Simulation summary

## In2Se2Te quintuple layer of α-In2Se3 type (Se-In-Te-In-Se from the top), relaxed from a polar starting structure with the fourfold-coordinated metal at the bottom and the sixfold-coordinated one on top
r2SCAN+rVV10 results
remark: not checked against measurements; another form is lower than the polar one
In–Se bond distance, In coordination number 4: 2.66 angstrom
In–Te bond distance, In coordination number 4: 2.71 angstrom
In–Se bond distance, In coordination number 6: 2.70 angstrom
In–Te bond distance, In coordination number 6: 3.02 angstrom

## amorphous oxide of Ga and Zn in the atomic ratio 2:1, O atom (bonded to 2 Ga and 1 Zn; 2.81 Å from the defect) at interstitial H (charge -1; as H on metal; nearest metals Ga at 1.5 Å, Ga at 2.5 Å, Ga at 2.8 Å, Ga at 3.0 Å and Ga at 3.1 Å)
DFT (r2SCAN) results
remark: not checked against measurements; a learned potential made the glass; usually not the lowest form at this charge; without the cell's charged background, about 0.2 eV higher per unit of positive charge; with the core hole its sign may differ
ΔE_B(O 1s, initial state) with respect to the pristine-film O average: -0.25 eV
initial-state O 1s core-level shift (CLS) from the same atom's binding energy in the pristine structure: 0.02 eV

## amorphous oxide of In and Ga in the atomic ratio 2:1, O atom (bonded to 3 In; 3.12 Å from the defect) at an O vacancy (charge +2; the missing O was bonded to 2 In and 1 Ga; nearest metals Ga at 2.6 Å, In at 2.6 Å, In at 2.8 Å, In at 3.2 Å and In at 3.4 Å)
HSE06 on r2SCAN geometries results
remark: such values missed their lab check; a learned potential made the glass; includes a lasting rearrangement of the glass
¹⁷O NMR quadrupolar coupling parameter C_Q: 6.12 MHz

## AlN(10-10) with NH2 and H coadsorbed one per site on all first-layer Al and N atoms respectively, band of the antisymmetric N-H stretch of hydrogen-bonded NH2 bonded to Al (one mode per cell) at the reacting site before the step N-H* + N-Hf(NH2)3* → (N)2Hf(NH2)2* + NH3 (earlier: HfCl4 binds at N-H and loses Cl as HCl, then NH3 replaces the grafted group's Cl with NH2, releasing HCl (three times)), cell area 0.9 nm²
r2SCAN+rVV10 results
vibrational frequency in the harmonic approximation: 3526 1/cm
ω_harm (D in place of H): 2589 1/cm

## amorphous SiO2 with a surface OH density of 4.1 nm⁻², surface O atom (bonded to Si, and to Nb of the adsorbate; 0.2 Å below the adsorbate-free surface's top heavy atom) beside the adsorbed product of the step O-H* + O-NbF4* → (O)2NbF3* + HF (earlier: NbF5 monomer binds at O-H and loses F as HF), 0.69 nm⁻² coverage
r2SCAN+rVV10 results
remark: one small patch, and a learned potential made the glass; the surface is metastable, as it has a lower form; the product may have lower forms
d(O–Si): 1.65 angstrom
O(surface)-Nb(adsorbate) bond distance: 1.88 angstrom

## Ti2AlC (P63/mmc), Sc migration by the vacancy mechanism, on Al's site, paired with a vacancy of Al
DFT (r2SCAN) results
remark: this method missed its lab check; a structure wasn't relaxed in its final electronic state; diffusion in real samples may be far faster
activation energy of diffusion with equilibrium vacancies, referenced to bulk Al: 4.05 eV

## electron-induced cleavage of a free Cr(C6H6)(CO)2 molecule into neutral Cr(C6H6)(CO), the CO⁺ fragment ion and 2 outgoing electrons
r2SCAN-D4//ωB97X-D3(BJ) results
remark: not checked against measurements; a ground state's spin is unsure
thermodynamic threshold energy at 0 K: 15.71 eV

## InGaZnO4 (No. 10), Li(Zn)-Li(Zn) complex, Ga and Zn ordered in rows, charge -1, spin 1/2, about Cs symmetry, nucleus: Ga with 4 O at 1.84 to 1.86 Å, 2.64 Å from the atom with the most spin
r2SCAN on HSE06 geometries results
remark: the isotropic part lacks core polarization; in a test radical the isotropic part was over 25% off the all-electron value
⁶⁹Ga isotropic hyperfine coupling: -38.8 MHz
Ga-69 dipolar hyperfine constant A_dip (A∥ = A_iso + 2A_dip): -0.33 MHz

## stibnite Sb2S3, B(i) center
hybrid DFT (HSE06) results
remark: a lower state may be missing; this method missed its lab check
max. stable charge state q: 3 e
minimum stable charge state: -1 e

## diamond-cubic Ge (Fd-3m), Mg on Ge's site, at the measured lattice, charge -1, spin 1/2, about Cs symmetry, nucleus: Mg with 4 Ge at 2.51 to 2.57 Å, part of the defect, 2.57 Å from the atom with the most spin
hybrid DFT (HSE06) results
remark: not fully relaxed; probably depends on the cell's size; sensitive to the k-mesh; the isotropic part lacks core polarization
A_iso(²⁵Mg): 1.75 MHz
b(²⁵Mg) = (A∥ − a)/2: -2.24 MHz

## dissociation of adsorbed Al(C2H5)Cl2 into adsorbed Al(C2H5)Cl and Cl on the Al/Ru-terminated RuAl(110) surface
harmonic transition-state theory on rev-vdW-DF2 results
remark: this method missed its lab check on barriers; the saddle is mainly another motion than the bond's breaking
log10(k_f/s⁻¹) at 200 °C: 10.4
log10(k_f/s⁻¹) at 300 °C: 10.9
log10(k_f/s⁻¹) at 400 °C: 11.3
log10 of the reverse rate coefficient in s⁻¹ per surface site at 300 °C, for unit coverages of the reacting species: 11.6
log10 of the reaction probability per incident gas molecule at 300 °C: 0.0

## GaMe3 adsorbed on GaN(0001), with H on three in four of the top Ga atoms, molecularly adsorbed at 0.95 per nm²
r2SCAN+rVV10 results
remark: the slab has an unscreened polarization field; at best metastable, as a reacted form is lower in r2SCAN+rVV10; a bond of the surface opens
net QTAIM charge of the adsorbate: 0.09 e
vacuum energy level shift on adsorption: -0.99 eV